compound & space group & theory & electron band mass [m0] \\
\hline
C3H4N6O4 & Pna21 & r2SCAN+rVV10 & 8.30 \\
rubidium iron osmium oxide RbFeOsO$_{6}$ & P312 & r2SCAN+U & 1.70 \\
molybdic anhydride & Pc & r2SCAN+rVV10 & 1.90 \\
LiTaRuSi & F-43m & r2SCAN & 0.37 \\
alpha-neodymium metaborate & - & r2SCAN & 2.50 \\
KAgIBr$_{6}$ & P1 & r2SCAN+rVV10 & 0.57 \\
SmYS$_{2}$Cl$_{2}$ & Pmm2 & r2SCAN+rVV10 & 0.96 \\
Cs2ZrCl8 & C2/m & r2SCAN+rVV10 & 1.40 \\
radium actinium manganese sulfide RaAc$_{2}$MnS$_{5}$ & I4/mcm & r2SCAN+rVV10 & 0.56 \\
rubidium cadmium neptunium selenide Rb$_{2}$CdNp$_{2}$Se$_{6}$ & C2/m & r2SCAN+rVV10 & 37.00 \\
C20H24CdCl2N8 & P-1 & r2SCAN+rVV10 & 5.60 \\
Cs2RbAlH6 & Fm-3m & r2SCAN & 0.38 \\